Calculated properties

| formula | space group | theory | result |
|---|---|---|---|
| Au1 Bi2 Pd3 Sb6 | R-3, rhombohedral | r2SCAN meta-GGA | shear modulus G 33.9 GPa; elastic modulus 90.0 GPa; negative ratio of transverse to axial strain 0.33; crystallographic density Dx 9.48 g/cm3; bulk modulus −V(∂P/∂V) 87.9 GPa; elastic anisotropy (universal index) 0.50 |
| In2 Ir1 Pd1 | P4/mmm, tetragonal | r2SCAN meta-GGA | V/N 17.1 Å^3/atom |
| Ge1 K2 O6 U1 | P4₂/m, tetragonal | r2SCAN meta-GGA | VB1–VB2 splitting 0.00 eV |
| Cl6 Cs1 Cu1 Rh1 | C2, monoclinic | r²SCAN+rVV10 | electron effective mass 18.00 m_e |
| Ru1 Sc2 Zn3 | R-3m, rhombohedral | r2SCAN meta-GGA | smallest zinc–zinc separation d_min 2.54 Å; nearest-neighbour Ru–Zn distance 2.62 Å; nearest-neighbour Sc–Ru distance 2.97 Å |
| YbZn11 | I41/amd | r2SCAN meta-GGA | shear modulus G 54.3 GPa; elastic modulus 135 GPa; negative ratio of transverse to axial strain 0.25; crystallographic density Dx 8.08 g/cm3; bulk modulus −V(∂P/∂V) 89.5 GPa; elastic anisotropy (universal index) 0.09 |
| Cl1 O3 Re1 | P2₁/c, monoclinic | r²SCAN+rVV10 | nearest-neighbour Re–O distance 1.70 Å; nearest-neighbour Re–Cl distance 2.22 Å |
| La4 Rh2 Sn1 | Cc, monoclinic | r2SCAN meta-GGA | average La Bader charge 1.21 e; average Rh Bader charge -1.73 e; average Sn Bader charge -1.37 e |